First-principles data

At the PBE0 level, beta-SiC (+2% biaxial strain in the (111) plane) shows a calculated band gap of 2.93 eV. When unstrained SiC (3C, F-43m) is measured, the band gap is 2.2 eV (298 K). According to AM05, C3 Ge5 Pb1 Si7 (R3m, no. 160) (at 12 GPa) has a calculated band gap of 0.00 eV.